DFT results

gaseous Si(OMe)4 (name: tetramethoxysilane) was studied in PBE0-D3(BJ)//ωB97X-D3(BJ) (remark: not checked against measurements), where its vertical ionization energy equals 9.88 eV and its adiabatic ionization energy equals 9.30 eV. Within PBEsol on HSE06 geometries, the F$_\text{i}$-Au$_\text{Si}$ complex in Si (charge -1, spin 1/2, about Cs symmetry, nucleus: Si with 3 Si at 2.31 to 2.33 Å and 1 Au at 2.34 Å, 4.03 Å from the atom with the most spin, mean of 2 alike) (remark: a mean over unlike nuclei or directions; sensitive to the k-mesh) is found to have a net spin on the atom (in its Voronoi cell) of 0.049 electrons. the homogeneous gas-phase protolytic reaction between Al(CH$_{3}$)$_{2}$Cl and HI producing Al(CH$_{3}$)ClI and CH$_{4}$ was studied in ωB97M-V//ωB97X-D3(BJ) (remark: this method missed its lab check on activation energies), where its activation enthalpy at 298 K (from separated reactants, singlet path) equals 18.9 kJ/mol. Within binary-encounter-Bethe (BEB) theory on Hartree-Fock orbitals with an ωB97M-V threshold, gaseous TiCl3(NSi2H6) (name: trichloro(disilylamido)titanium) (remark: not checked against measurements; Hartree-Fock's electronic state may differ from DFT's) is found to have a peak total electron-impact ionization cross section of 20.9 Å² and an electron energy at the peak of the ionization cross section of 72 eV. Within r2SCAN with HSE06 band edges, the point defect Cr$_\text{i}$ in monoclinic ordered In$_{0.125}$Al$_{0.875}$N in Cm, No. 8 (atomically ordered alloy) (remark: a lower state may be missing; an unsure finite-size correction; such peaks were too low in GaN) is found to have an emission peak if radiative (electron capture at charge +3) of 1.73 eV. a shorted capacitor of tetragonal (P4mm) KNbO3 (001) between VO2-ended SrVO3(001) electrodes (17 cation planes thick, ending in KO, cubic perovskite SrVO3 strained to fit the film, abrupt single-domain model, planes counted from the interface that the polarization points away from) was studied in r2SCAN+rVV10 (remark: not checked against measurements), where its out-of-plane polar cation-anion offset in cation plane 7 equals 0.10 Å, its out-of-plane polar cation-anion offset in cation plane 8 equals 0.15 Å, its out-of-plane polar cation-anion offset in cation plane 9 equals 0.10 Å, its out-of-plane polar cation-anion offset in cation plane 10 equals 0.15 Å, its out-of-plane polar cation-anion offset in cation plane 11 equals 0.09 Å and its out-of-plane polar cation-anion offset in cation plane 12 equals 0.15 Å. the reaction 4 MoOCl3(g) → Mo(s) + 3 MoCl4(g) + 2 O2(g) was studied in optB88-vdW//rev-vdW-DF2 (remark: this method missed its lab check, putting depositions too far uphill), where its electronic reaction energy equals 10.16 eV, its reaction free energy with each gas at 1 bar (200 °C) equals 9.85 eV, its reaction free energy with each gas at 1 bar (300 °C) equals 9.79 eV and its reaction free energy with each gas at 1 bar (400 °C) equals 9.74 eV. Within r²SCAN, the point defect Cu$_\text{i}$ in Ge (+1 charge state, lattice parameters fixed at experimental values) is found to have a Bader charge of Ge (mean over 4 atoms 2.5 Å from the defect's centre) of -0.07 e, a Bader charge of Ge (mean over 2 atoms 2.8 Å from the defect's centre) of -0.03 e, a Bader charge of Ge (mean over 4 atoms 2.9 Å from the defect's centre) of -0.03 e and a Bader charge of Ge (mean over 5 atoms 4.7 Å from the defect's centre) of 0.01 e. Within scalar-relativistic r2SCAN, an isolated system of one neutral sodium atom and one neutral scandium atom (lowest electronic state found, relative to the separated-atom limit) (remark: not checked against measurements) is found to have an interaction energy (0.9 Å apart) of 86.38 eV, an interaction energy (1 Å apart) of 60.04 eV, an interaction energy (1.1 Å apart) of 41.22 eV, an interaction energy (1.2 Å apart) of 28.11 eV, an interaction energy (1.3 Å apart) of 19.14 eV and an interaction energy (1.4 Å apart) of 13.04 eV. CH$_{3}$CHNCH$_{3}$ on Al-terminated θ-CuAl$_{2}$(001) was studied in detailed balance with unit sticking on RPBE//rev-vdW-DF2 (remark: the same calculation in rev-vdW-DF2 missed its lab check on binding energies), where its log10 of the desorption rate constant in s⁻¹ (200 °C) equals 6.8, its log10 of the desorption rate constant in s⁻¹ (300 °C) equals 8.8 and its log10 of the desorption rate constant in s⁻¹ (400 °C) equals 10.2. the gas-phase reaction In(NMe2)(OiPr)2 → In(OiPr)2 + NMe2 was studied in a collision-limit estimate on PBE0-D3(BJ) (remark: not checked against measurements), where its log10 of an upper bound on the high-pressure rate constant in s⁻¹ (200 °C) equals -3.3, its log10 of an upper bound on the high-pressure rate constant in s⁻¹ (300 °C) equals 0.6 and its log10 of an upper bound on the high-pressure rate constant in s⁻¹ (400 °C) equals 3.4. substitutional Zn on the Ta site in amorphous Ta$_{2}$N (site-averaged) was studied in PBEsol on r2SCAN geometries (remark: not checked against measurements; a learned potential made the glass; some hops end in hardly any well; only 1 site gave a value; sites were chosen for an easy hop of the host's atom), where its barrier to hop into a neighbouring Ta vacancy equals 0.37 eV and its activation energy of the vacancy hop relative to Ta's own (barrier difference less binding) equals -0.57 eV.